According to GGA-PBEsol, CuMn3O4 (Fmmm) (remark: doubtful: the cell and its end members may not have kept one structure) has a mixing enthalpy with respect to P42/mmc CuO and P42/mmc MnO of -69.15 meV per atom.